Formula & Symmetry & Case & Method & Remark & Result \\
\hline
ordered Hg$_{0.6}$Zn$_{0.4}$Se & Cm, monoclinic & substitutional Bi impurity at the Hg site (site 2 of 3), 1 in every 9 substituted & hybrid DFT (HSE06) & doubtful: it includes the strain energy of another functional's geometry & substitution energy 1.59 eV \\
Y$_2$PtAg(110) slab & P4/mmm, tetragonal & 7.4 Å thick & SCAN+rVV10 & doubtful & density of states within about 0.2 eV of the Fermi level 0.648 states/eV per atom \\
ordered Cs$_{0.5}$Li$_{0.5}$Cl & P4/nmm, tetragonal & - & MS2 & doubtful: it includes the strain energy of another functional's geometry & energy of formation -2.05 eV per atom \\
PtPdZn$_4$ & - & film, in (100) orientation,, thickness t ≈ 8 Å (ordered-cell indices) & DFT-PBEsol & - & work function 3.94 eV \\
Te4O6ClF3 & P1 & - & HSE06+D3 & - & density 4.947 g/cm³; mean distance to the nearest neighbour 1.929 Å; lattice constant a 5.222 Å; lattice constant b 6.594 Å; lattice constant c 7.237 Å; mean distance from F to its nearest neighbour 1.949 Å \\
MgLaCuZn(110) slab & F$\bar{4}$3m, cubic & 4.9 Å thick & r2SCAN+D4+SOC & - & work function 2.85 eV \\
LaNi$_2$Zn$_5$(010) slab & Immm, orthorhombic & 7.2 Å thick & DFT-PBEsol & - & surface energy 1.32 J/m² \\
HfTiCu & P4/nmm, tetragonal & - & PET-MAD-S 1.6 (machine-learned potential) & without LO-TO splitting & top optical phonon 275 cm⁻¹ \\
RbInBiH & R3m, rhombohedral & - & DFT-PBEsol & - & calculated gap between filled and empty levels 0.000 eV \\
Pd2Au8Al & P-1 & neutral Pd vacancy, 33-atom cell, from the pure elements & hybrid DFT (HSE06) & doubtful: it includes the strain energy of another functional's geometry & defect formation energy 1.08 eV \\
HgSnBi$_2$ & R$\bar{3}$m, rhombohedral & - & PET-OMat-S (machine-learned potential) & doubtful: it relaxed to a cell whose proportions differ from the given one's by over 8% & shear modulus (Hill average) 7.57 GPa; Young's modulus (Hill average) 21.30 GPa; elastic constant C11 56.16 GPa; elastic constant C12 33.95 GPa; elastic constant C13 28.86 GPa; elastic constant C33 50.96 GPa \\
ordered In$_{0.25}$Ga$_{0.75}$VO$_4$ & C2, monoclinic & - & DFT-PBEsol & - & mean electron mass 1.73 electron masses \\